First-principles data

## LiCuInAlTe4 (I-4), +2% [110] uniaxial strain
r2SCAN results
E_strained − E_unstrained: 1.830 meV per atom
applied uniaxial stress (σ > 0 for tension): 0.959 GPa

## Cd2Hg2ZnSe5 (R3m), +2.4% biaxial strain in the (10-10) plane
PET-OMat-S (machine-learned potential) results
E_strained − E_unstrained: 7.208 meV per atom
average in-plane stress (tensile positive): 1.631 GPa

## ZnWN2 (P6_3/mmc), -0.75% isotropic strain within the (10-10) plane
PBEsol results
E_strained − E_unstrained: 2.417 meV per atom
average in-plane stress (tensile positive): -4.403 GPa

## CsNaSeF6 (P312), -1% isotropic strain within the (0001) plane
PBEsol results
E_strained − E_unstrained: 0.482 meV per atom
average in-plane stress (tensile positive): -0.385 GPa

## wurtzite ZnSe, -3% isotropic strain within the (10-10) plane
r2SCAN+D4 results
E_strained − E_unstrained: 15.63 meV per atom
average in-plane stress (tensile positive): -3.769 GPa

## MgCdSc8Zr2 (I4/mmm), -0.8% biaxial strain in the (110) plane
PET-OMat-S (machine-learned potential) results
E_strained − E_unstrained: 0.872 meV per atom
average in-plane stress (tensile positive): -0.754 GPa

## Cd2Si2PSbAs2 (C2), +1% uniaxial strain along [010]
mBEEF results
E_strained − E_unstrained: 0.474 meV per atom
applied uniaxial stress (σ > 0 for tension): 0.688 GPa

## ordered ZnS0.4Se0.6 (Imm2), +2.4% uniaxial deformation along [010], cell otherwise fixed
PBEsol results
E_strained − E_unstrained: 4.380 meV per atom
applied uniaxial stress (σ > 0 for tension): 2.731 GPa

## Cd2Zn3Te5 (I-4m2), +3.6% shear strain between [100] and [001]
rVV10 results
E_strained − E_unstrained: 2.914 meV per atom
shear stress component: 0.797 GPa

## Ba6Se3TeS2 (C2/m), -2% isotropic strain within the (001) plane
PET-OMat-S (machine-learned potential) results
E_strained − E_unstrained: 7.132 meV per atom
average in-plane stress (tensile positive): -1.570 GPa

## HfTi3Si2C6 (P3m1), -0.75% isotropic strain within the (0001) plane
PBEsol results
E_strained − E_unstrained: 1.446 meV per atom
average in-plane stress (tensile positive): -2.511 GPa

## Cd3Zn3S2Se4 (P3m1), +1.6% uniaxial deformation along [1-100], cell otherwise fixed
r2SCAN+D3(BJ)-ATM results
E_strained − E_unstrained: 1.672 meV per atom
applied uniaxial stress (σ > 0 for tension): 1.364 GPa